| Crystal | Space group | System | Theory | Remark | Result |
|---|---|---|---|---|---|
| zinc-blende GaAs | F-43m | O on As's site next to Si on Ga's site, charge +1, spin 1/2, about C1 symmetry, nucleus: Ga with 3 As at 2.40 to 2.42 Å, 4.14 Å from the atom with the most spin | HSE06 | this charge is never the stable one; the isotropic part lacks core polarization | smallest-magnitude principal value of the ⁶⁹Ga hyperfine tensor 22.5 MHz; gallium-69 hyperfine parameter along the principal axis of second-strongest coupling 23.4 MHz; gallium-69 hyperfine parameter along the principal axis of strongest coupling 68.1 MHz |
| reaction Si₂H₆* → 2 SiH₃* on Ni/Si-terminated NiSi(111) precovered with 8.6 CO per nm² | - | slab area 1.16 × 10⁻¹⁴ cm² per cell | harmonic transition-state theory on RPBE//rev-vdW-DF2 | the surface itself rearranges; the layer rearranges into a higher form than its reference, and a lower one may exist; the saddle has no imaginary mode on a rigid slab; DFT didn't follow the whole path | lg(k_rev/s⁻¹) at 300 °C, site-normalised, unit coverages -15.0 |
| Nb at the Ir(111)/TiN(111) coincidence interface with Ti-terminated TiN | - | one solute atom per 1.02 nm², with TiN strained 0.8% and 0.8% to fit a 16:13 surface-cell match at 13.9° rotation | r²SCAN | not checked against measurements; an idealized interface, with no sites tried inside the TiN; the conductor would break within itself first | fracture-surface segregation energy of a solute in Ir, from a bulk substitutional site to the Ir fracture surface, negative if bound -0.29 eV |
| 4H-SiC | - | point defect Rh_C, polytype 4H, site C(k), defect charge -1, Rh off-site after relaxation, defect density 1e20 cm^-3, scattering by free carriers excluded, direction-averaged | r2SCAN + T-matrix and Boltzmann transport | this method missed its lab check on dopants that give free carriers; the defect's scattering is probably a little low | phonon thermal conductivity at 300 K with defect-induced force-constant changes but no mass difference 244 W/m·K |
| hydroxylated monoclinic HfO2(-111), with 2.3 terminal OH and 2.3 bridging OH per nm² | - | band of the O-H stretch of hydrogen-bonded OH bonded to two Hf (the lower in wavenumber of 2 such; one mode per cell) at the reacting site before the step O-H* + O-MoO2Cl* → (O)2MoO2* + HCl (earlier: MoO2Cl2 binds at O-H and loses Cl as HCl), 1.3 nm² cell | r2SCAN+rVV10 | other bonds also changed, which the equation doesn't show | mean length of the bonds involved in the stretch 0.990 Å; bond-parallel Cartesian force constant k_∥ between the two bonded atoms 36.7 eV/Å²; hydrogen-bonding distance r(H···O) 1.78 Å |
| P_Si + H near the 4H-SiC/SiO₂ interface (polar faces) | - | 3.2 Å from the SiO₂/4H-SiC(0001) Si-face interface (interface 1), on the 4H-SiC side | HISS | one site in one model; the passivant doesn't stay bonded at the defect; not checked against measurements | BE vs. free H atom (E_F at 4H-SiC VB edge, positive = bound) 1.64 eV |
| Hf₀.₅Zr₀.₅O₂ with the monoclinic P21/c structure, Sr acceptors on 6.25% of the cation sublattice, O-site vacancies (3.12%) providing charge compensation | - | epitaxial constraint: polar phase (001), biaxial strain +2%, orientation of lowest energy for this phase, 1 SQS, Hf₁₅Zr₁₅Sr₂O₆₂ | r²SCAN | not checked against measurements | energy referenced to the polar Pca21 film -52.8 meV per formula unit |
| product complex for the gas-phase protonolysis reaction InHF₂ + H₂ → InH₂F + HF | - | singlet state | r2SCAN-D4//ωB97X-D3(BJ) | not checked against measurements | ΔH(298 K) relative to separated reactants -21.3 kJ mol⁻¹ |
| amorphous InGaZnO₄ quenched at 270 K/ps | - | O atom (neighbours Ga at 1.86 Å (which has 4 O), Zn at 2.05 Å (4 O), In at 2.18 Å (6 O), In at 2.36 Å (6 O); 2.58 Å from the defect) at an O vacancy (charge 0; the missing O was bonded to 1 In, 2 Ga and 1 Zn; nearest metals In at 1.2 Å, Ga at 1.7 Å, Ga at 2.3 Å, Zn at 2.6 Å and In at 3.6 Å), broadening of 1 eV, energy axis shifted so the ZnO peak matches experiment | LAK with a full core hole on r2SCAN geometries | not checked against measurements; a learned potential made the glass | oxygen K-edge photoabsorption cross section at peak 1 of 3 1.38 Mb; O K-edge XAS peak cross-section (peak 2 of 3) 0.74 Mb; oxygen K-edge X-ray absorption cross section at peak 3 of 3 0.67 Mb |
| Ge-I | - | B_Ge–Bi_Ge complex, at the measured lattice, charge 0, C3v symmetry, local vibrational mode: the highest of 2, 2-fold degenerate | RPBE | - | harmonic frequency calculated in the 64-atom host supercell with one k-point 551 cm-1 |
| the reactant complex of the gas-phase protolysis Ru(Me-amd)2(CO)2 + CH3CH(CH3)OH → Ru(CH3CH(CH3)O)(Me-amd)(CO)2 + HMe-amd | - | singlet; HMe-amd: N,N'-dimethylacetamidine, Me-amd: N,N'-dimethylacetamidinate | PW6B95-D3(BJ)//ωB97X-D3(BJ) | not checked against measurements | ΔH(298 K) relative to separated reactants -29.2 kJ mol⁻¹ |
| SiO₂ film on the Si(110) substrate | - | added P atom (bonded to 2 O at 1.61 to 1.62 Å and 1 Si at 2.34 Å; 1.5 Å into the amorphous SiO2 from the interface) at a Si dangling bond (backed by two O and one Si) with P in place of the Si (charge 0; 1.5 Å into the amorphous SiO2 from the interface) in a stack | HSE06 ΔSCF | atoms' shifts narrowly missed their lab check; one small model of the interface | P 2p3/2 BE (vs. Si VBM, calibrated to one measured peak) 130.93 eV |